Calculated properties

At the r²SCAN+rVV10 level, Mg7O6(OH)F [P-3m1] shows a m*_DOS,e of 0.64 m0, a hole density-of-states effective mass of 4.38 m0, a smallest vertical gap to the next band up among states near the conduction band edge of 0.41 eV, an effective electron mass m_n* in the direction of lowest mass of 0.48 m0, an energy separation between the CBM and the opposite-spin conduction band edge of 0.00 eV and an energy of the next band above the CBM at the same k-point, relative to the CBM of 0.47 eV.

At the DFT-r2SCAN level, BaRuO3 [Pmn21] shows a mass per unit volume of 6.47 g/cm³, a ΔE vs. competing phases of 18 meV per atom and a crystal binding energy relative to isolated atoms of 5.40 eV per atom.

At the DFT-r2SCAN level, Ba3GaN3 [P6_3/m] shows a volume of 22.9 Å³/atom.

At the DFT-r2SCAN level, Pd3Hg7 [Im-3m] shows a net magnetic moment μ of 0.00 Bohr magnetons per atom.

According to DFT-r2SCAN, NaZr6Co2Ni2As7 [P-6m2] has a mass per unit volume of 6.62 g/cm³, a crystal binding energy relative to isolated atoms of 5.03 eV per atom and an electronic density of states at the Fermi level N(E_F) of 0.303 per eV per atom.

According to DFT-r2SCAN, BiIrO4 [P21/c] (remark: the crystal is unstable) has a decomposition energy per O2 released of -0.97 eV per molecule.

According to DFT-r2SCAN, neutral V_{N} in B11C12N9 [Fmm2] has a total magnetic moment change ΔM upon vacancy formation of 1 Bohr magnetons.

At the DFT-r2SCAN level, NbMo2Te5I [Pmmn] shows a volume of 27.7 Å³/atom.

At the DFT-r2SCAN level, Be2Ga2Al4O11 [C2/c] shows a mass per unit volume of 4.49 g/cm³, a ΔE vs. competing phases of 80 meV per atom and a crystal binding energy relative to isolated atoms of 5.95 eV per atom.

At the DFT-r2SCAN level, Mn8Co15AuSn8 [F-43m] shows a volume of 13.5 Å³/atom.

According to DFT-r2SCAN, LuV31C31H [C2/m] has a mass per unit volume of 6.10 g/cm³, a ΔE vs. competing phases of 88 meV per atom, a crystal binding energy relative to isolated atoms of 6.58 eV per atom and an electronic density of states at the Fermi level N(E_F) of 0.53 per eV per atom.

According to DFT-PBEsol, Hf2SiN4 [Fd-3m] has an E_f of -1.33 eV per atom.

According to DFT-r2SCAN, a Mg2Pt2Ru3IrO16(010) slab [Imm2] (slab: large) has a *H2O adsorption energy ΔE from r2SCAN of -1.47 eV, a *NH3 adsorption energy ΔE from r2SCAN of -2.29 eV and a r2SCAN adsorption energy difference (H2O minus NH3) of 0.82 eV.

According to r²SCAN+rVV10, a LiGaNb2Se4Cl3(0001) slab [R3] has an E_vac − E_F of 5.76 eV.

At the r²SCAN+rVV10 level, CsAgTe [Pmma] (no spin) shows a mass per unit volume of 5.14 g/cm³ and a crystal binding energy relative to isolated atoms of 2.87 eV per atom.

According to DFT-r2SCAN, L12 scandium trialuminide has a bulk elastic modulus of 94 GPa. In the lab, ScAl3 (Pm-3m) shows a bulk modulus of 99 GPa (L1_2, 298 K).